{"formula": "Cd3S2Te", "sg": "C2/m", "xc": "optB88-vdW", "atomic volume [A^3/atom]": 23.9}
{"formula": "B2NAs", "sg": "C2/m", "xc": "DFT-PBEsol", "atomic volume [A^3/atom]": 10.8}